First-principles data

At the optB88-vdW on rev-vdW-DF2 geometries level, an ordered monolayer of the alcohol C18H38O (R-OH → RO* + H*, R = octadecyl, H* on a surface anion) on clean anatase TiO2(101) surface (remark: not checked against measurements; a small difference, which magnifies errors; at one density or more, protons moved, so the layer isn't quite the equation's product) shows a reaction energy ΔEr per molecule inserted into the monolayer (from 2.58 to 3.45 molecules/nm², negative if downhill) of -3.1 eV and a reaction energy ΔEr per molecule inserted into the monolayer (from 3.45 to 5.17 molecules/nm², negative if downhill) of -3.2 eV.
According to BEEF-vdW on rev-vdW-DF2 geometries, an ordered monolayer of the carboxylic acid C11H5F17O2 (R-COOH → RCOO* + ½ H2, R = 1H,1H,2H,2H-perfluorodecyl) on bare (100)-oriented copper surface (remark: not checked against measurements; a small difference, which magnifies errors) has a reaction energy ΔEr per molecule inserted into the monolayer (from 2.25 to 2.63 molecules/nm², negative if downhill) of -2.2 eV and a reaction energy ΔEr per molecule inserted into the monolayer (from 2.63 to 3.16 molecules/nm², negative if downhill) of -0.6 eV.
At the optB88-vdW//r2SCAN+rVV10 level, an inhibitor layer of pyridine (bound by pyridine → pyridine*) on amorphous Al2O3 surface with an OH density of 7.2 nm⁻² (1.11 nm² cell) (remark: r2SCAN+rVV10 missed its lab check on layers' densities and losses; one more molecule would fit; one patch of a glass that a learned potential made; the slab has a lower form) shows a reaction energy per added molecule from 0 to 0.9 per nm² of -1.49 eV and a reaction energy per added molecule from 0.9 to 1.8 per nm² of -0.92 eV.
According to optB88-vdW//r2SCAN+rVV10, an inhibitor layer of C6H6 (bound by C6H6 → C6H6*) on Ru (0001), bare (1.57 nm² cell) (remark: r2SCAN+rVV10 missed its lab check on layers' densities and losses) has a reaction energy per added molecule from 0 to 0.6 per nm² of -2.21 eV, a reaction energy per added molecule from 0.6 to 1.3 per nm² of -1.93 eV, a reaction energy per added molecule from 1.3 to 1.9 per nm² of -1.69 eV and a reaction energy per added molecule from 1.9 to 2.5 per nm² of -1.54 eV.
At the BEEF-vdW on rev-vdW-DF2 geometries level, an ordered monolayer of the amine C18H39N (R-NH2 → RNH2*, R = octadecyl) on bare monoclinic WO3(001) (remark: not checked against measurements; a small difference, which magnifies errors) shows a reaction energy ΔEr per molecule inserted into the monolayer (from 1.84 to 3.69 molecules/nm², negative if downhill) of -2.3 eV.
At the BEEF-vdW on rev-vdW-DF2 geometries level, an ordered monolayer of the thiol C6H5F9S (R-SH → RS* + H*, R = 1H,1H,2H,2H-perfluorohexyl, H* on a surface anion) on clean monoclinic HfO2(-111) (remark: not checked against measurements; a small difference, which magnifies errors; at one density or more, protons moved, so the layer isn't quite the equation's product) shows a reaction energy ΔEr per molecule inserted into the monolayer (from 2.29 to 3.44 molecules/nm², negative if downhill) of -1.2 eV.
At the optB88-vdW//r2SCAN+rVV10 level, an inhibitor layer of imidazole (bound by imidazole → C3H3N2* + ½ H2) on W (110), bare (1.48 nm² cell) (remark: r2SCAN+rVV10 missed its lab check on layers' densities and losses) shows a reaction energy per added molecule from 0 to 0.7 per nm² of -2.07 eV, a reaction energy per added molecule from 0.7 to 1.3 per nm² of -2.03 eV, a reaction energy per added molecule from 1.3 to 2 per nm² of -1.99 eV, a reaction energy per added molecule from 2 to 2.7 per nm² of -2.01 eV, a reaction energy per added molecule from 2.7 to 3.4 per nm² of -1.82 eV and a reaction energy per added molecule from 3.4 to 4 per nm² of -1.74 eV.
At the BEEF-vdW on rev-vdW-DF2 geometries level, an ordered monolayer of the amine C8H19N (R-NH2 → RNH2*, R = octyl) on unfunctionalized TiN(100) (remark: not checked against measurements; a small difference, which magnifies errors) shows a reaction energy ΔEr per molecule inserted into the monolayer (from 3.20 to 3.74 molecules/nm², negative if downhill) of 0.6 eV and a reaction energy ΔEr per molecule inserted into the monolayer (from 3.74 to 4.48 molecules/nm², negative if downhill) of -1.9 eV.
According to HSE06-D3(BJ)//r2SCAN+rVV10, an inhibitor layer of CF3C2H4SH (bound by CF3C2H4SH + NH2* → C3H4SF3* + NH3) on amorphous Si3N4 with 4.3 NH2 and 4.3 NH per 100 Å² of surface (1.16 nm² cell) (remark: r2SCAN+rVV10 missed its lab check on layers' densities and losses; one patch of a glass that a learned potential made; the slab has a lower form; this layer may not form) has a reaction energy per added molecule from 0 to 0.9 per nm² of -0.56 eV, a reaction energy per added molecule from 0.9 to 1.7 per nm² of -0.45 eV, a reaction energy per added molecule from 1.7 to 2.6 per nm² of -0.47 eV, a reaction energy per added molecule from 2.6 to 3.4 per nm² of -0.06 eV and a reaction energy per added molecule from 3.4 to 4.3 per nm² of 0.50 eV.
At the rev-vdW-DF2 level, an ordered monolayer of the alkene C6H12 (Si-H* + R-CH=CH2 → Si-CH2CH2R*, R = butyl) on H/Si(111) (1 ML, on-top sites) (remark: not checked against measurements; a small difference, which magnifies errors) shows a reaction energy ΔEr per molecule inserted into the monolayer (from 3.13 to 3.91 molecules/nm², negative if downhill) of -1.8 eV and a reaction energy ΔEr per molecule inserted into the monolayer (from 3.91 to 5.21 molecules/nm², negative if downhill) of -0.4 eV.
At the r2SCAN+rVV10 on rev-vdW-DF2 geometries level, an ordered monolayer of the amine C18H39N (R-NH2 → RNH2*, R = octadecyl) on clean monoclinic ZrO2(-111) (remark: not checked against measurements; a small difference, which magnifies errors) shows a reaction energy ΔEr per molecule inserted into the monolayer (from 2.25 to 4.51 molecules/nm², negative if downhill) of -2.2 eV.
At the HSE06-D3(BJ)//r2SCAN+rVV10 level, an inhibitor layer of p-toluidine (bound by toluidine + OH* → C7H8N* + H2O) on amorphous SiO2 surface with an OH density of 4.1 nm⁻² (1.45 nm² cell) (remark: r2SCAN+rVV10 missed its lab check on layers' densities and losses; one patch of a glass that a learned potential made; the full layer is unfavourable at 200 °C and 100 Pa; the slab has a lower form; this layer may not form) shows a reaction energy per added molecule from 2.8 to 3.4 per nm² of -0.01 eV and a reaction energy per added molecule from 3.4 to 4.1 per nm² of 0.94 eV.
At the optB88-vdW on rev-vdW-DF2 geometries level, an ordered monolayer of the carboxylic acid C13H26O2 (R-COOH → RCOO* + H*, R = dodecyl, H* on a surface anion) on unfunctionalized Cu2O(111) (remark: not checked against measurements; a non-stoichiometric surface may be more stable; a small difference, which magnifies errors; at one density or more, not every molecule is bonded to the surface; at one density or more, protons moved, so the layer isn't quite the equation's product; at one density or more, includes a rearrangement of the surface) shows a reaction energy ΔEr per molecule inserted into the monolayer (from 3.23 to 4.84 molecules/nm², negative if downhill) of -2.5 eV.
According to BEEF-vdW on rev-vdW-DF2 geometries, an ordered monolayer of the aminosilane C22H49NSi (O-H* + R-SiMe2(NMe2) → O-SiMe2R* + HNMe2, R = octadecyl) on 4H-SiC(0001), with one OH on each top Si atom (remark: not checked against measurements; on the hexagonally stacked one of this polytype's two terraces; a small difference, which magnifies errors) has a reaction energy ΔEr per molecule inserted into the monolayer (from 2.04 to 2.44 molecules/nm², negative if downhill) of 0.7 eV and a reaction energy ΔEr per molecule inserted into the monolayer (from 2.44 to 3.05 molecules/nm², negative if downhill) of -1.4 eV.
At the HSE06-D3(BJ)//r2SCAN+rVV10 level, an inhibitor layer of pyridine (bound by pyridine → pyridine*) on amorphous Ta2O5 with 4.7 OH per nm² (1.27 nm² cell) (remark: r2SCAN+rVV10 missed its lab check on layers' densities and losses; one patch of a glass that a learned potential made; the slab has a lower form) shows a reaction energy per added molecule from 0 to 0.8 per nm² of -1.55 eV.
According to optB88-vdW//r2SCAN+rVV10, an inhibitor layer of ethanol (bound by EtOH → C2H5O* + ½ H2) on bare Co(0001) (1.47 nm² cell) (remark: r2SCAN+rVV10 missed its lab check on layers' densities and losses) has a reaction energy per added molecule from 0 to 0.7 per nm² of -0.92 eV, a reaction energy per added molecule from 0.7 to 1.4 per nm² of -0.98 eV, a reaction energy per added molecule from 1.4 to 2 per nm² of -0.81 eV, a reaction energy per added molecule from 2 to 2.7 per nm² of -0.82 eV, a reaction energy per added molecule from 2.7 to 3.4 per nm² of -0.84 eV and a reaction energy per added molecule from 3.4 to 4.1 per nm² of -0.97 eV.
At the BEEF-vdW on rev-vdW-DF2 geometries level, an ordered monolayer of the thiol C18H38S (R-SH → RS* + H*, R = octadecyl, H* on a surface anion) on unfunctionalized AlN(10-10) (remark: not checked against measurements; a small difference, which magnifies errors) shows a reaction energy ΔEr per molecule inserted into the monolayer (from 2.59 to 3.24 molecules/nm², negative if downhill) of -4.5 eV and a reaction energy ΔEr per molecule inserted into the monolayer (from 3.24 to 4.32 molecules/nm², negative if downhill) of -3.3 eV.
According to rev-vdW-DF2, an ordered monolayer of the phosphonic acid C6H6F9O3P (R-PO(OH)2 → RPO3H* + ½ H2, R = 1H,1H,2H,2H-perfluorohexyl) on bare (110)-oriented molybdenum surface (remark: not checked against measurements; a small difference, which magnifies errors) has a reaction energy ΔEr per molecule inserted into the monolayer (from 2.38 to 2.86 molecules/nm², negative if downhill) of -3.0 eV and a reaction energy ΔEr per molecule inserted into the monolayer (from 2.86 to 3.58 molecules/nm², negative if downhill) of -3.1 eV.